Calculated properties

[r2SCAN+rVV10] lacunar spinel GaV₄S₈ [F4̄3m]: density of states within about 0.4 eV of the Fermi energy = 0.629 states/eV per atom
[HSE06] NiCaGe(100) slab [P4/nmm], 8.3 Å film: calculated E_g = 0.00 eV
[HISS] Ni₂PdPtFe₂(110) slab [P4/mmm], 5.6 Å film: total magnetic moment per atom = 1.52 μB/atom
[HSE06] Rh2Pd3 [R-3m], (10-11) surface, 9.4 Å film: calculated E_g = 0.00 eV
[rMS-RPBEl] C15 LaCo2 [Fd-3m]: density of states within about 0.4 eV of the Fermi energy = 0.849 states/eV per atom, spin polarization around the Fermi energy = -32.99 %, maximum site-projected spin moment = 1.028 μB
[r2SCAN] ZrSHBr, neutral S-on-Br antisite in a sheet, 48-atom cell: z_max − z_min of the atomic positions = 3.632 Å, average outward breathing displacement of the defect's nearest neighbours = 0.011 Å, maximum host-atom displacement Δr_max = 0.094 Å
[PBEsol] In2GaTe2Se [I4mm], neutral Te-on-Ga antisite, 30-atom cell, from the pure elements: E_f = 0.65 eV
[PBEsol] Ti₂FeLiO₆ [R3], neutral vacant O site (Va_O) (site 1 of 2), 40-atom cell, from the pure elements (remark: not the ground state): E_f = 3.80 eV
[r2SCAN+SOC] ZrNbAlC [P-3m1], Sn substituting for Al, 1 in 8: density of states within about 0.4 eV of the Fermi energy = 0.360 states/eV per atom
[r2SCAN+rVV10] delafossite AgAlO2 [R-3m], (10-10) surface, 5.8 Å film (remark: doubtful: it includes the strain energy of another functional's geometry): surface energy per unit area = 2.77 J/m2
[HSE06] NiCoY₂B₂N₂ [P4̄m2], neutral vacant Ni site (Va_Ni), 32-atom cell, from the pure elements (remark: doubtful: it includes the strain energy of another functional's geometry): E_f = 2.91 eV
[PET-MAD-S 1.6 (machine-learned potential)] ordered Mg₀.₂Cd₀.₈Se₀.₂Te₀.₈ [Cm]: mean atomic volume = 33.6 Å^3/atom